Computed values

With RPBE on r2SCAN geometries, we obtain for Rh-for-Cu substitution in amorphous Cu50Zr50 (mean value over the sites sampled) (remark: not checked against measurements; a learned potential made the glass; sites were chosen for an easy hop of the host's atom) a binding energy to a neighbouring Cu vacancy (positive if they attract) of 0.13 eV.